Co3Ni in Pmmn, No. 59 / r2SCAN / mass per unit volume: 9.22 g/cm3 / ΔE vs. competing phases: 6 meV atom⁻¹ / atomisation energy per atom: 4.72 eV/atom / Fermi-level density of states: 0.54 per eV per atom